formula; symmetry; case; method; remark; result
S; No. 221; -; GW (G0W0 from PBEsol); doubtful; mean Fermi velocity 15.47 10⁵ m/s
TaMoSi₃C₅; No. 156; -; r2SCAN; -; "lattice constant a 3.147 Å; lattice constant c 13.51 Å; density 6.035 g/cm³; mean distance to the nearest neighbour 1.941 Å"
Rb₂Ge₂Se₅; No. 14; -; MACE-MPA-0 (machine-learned potential); -; lowest optical phonon at the zone centre (negative if imaginary) 11.05 cm⁻¹
Fe4Co4SiGe3; Cc; -; PET-OMat-S (machine-learned potential); -; bulk modulus 155 GPa
SrMnGa; No. 129; -; HSE06; doubtful: it includes the strain energy of another functional's geometry; energy of formation -0.19 eV/atom
NbMoSe₄; No. 164; uniaxial strain ε = -3% along [112̄0]; HSE06+D3(BJ); -; calculated band gap 0.00 eV
Pd3Se2; R32; -; SevenNet-l3i5 (machine-learned potential); -; "shear modulus (Hill average) 15.01 GPa; Young's modulus (Hill average) 42.03 GPa; elastic constant C11 102.7 GPa; elastic constant C12 75.43 GPa; elastic constant C13 50.85 GPa; elastic constant C33 85.87 GPa"
Ba₄Sr₃MgGe₄; No. 6; -; PBEsol; -; volume 33.1 Å³/atom